DFT results

WMoS4 (C2/m), sheet, 4 layers | HSE06@PBE | ionization potential 5.39 eV